Computed values

With PBE, we obtain for As_S in Na3AuS2 (R-3c) (25% As) a net spin moment of the cell of 1 μB and a largest spin moment on one atom of 0.766 μB.
Calculations on Sn2PbGeSi4O16 (Cm) with MACE-MPA-0 (machine-learned potential) yield a transverse speed of sound in a polycrystal of 4.286 km/s and an elastic Debye temperature of 655.4 K.